[DFT-r2SCAN] Zr2Pt3PdSi4 (space group P-4m2), neutral Zr self-interstitial, 40-atom cell: maximum host-atom displacement = 1.651 Å
[DFT-r2SCAN] M-type LuTaO4 (space group C2/c), Cd substituting for Lu, 1 in 4: total magnetic moment per cell = 0.992 μB, largest single-site spin moment (m_max) = 0.108 μB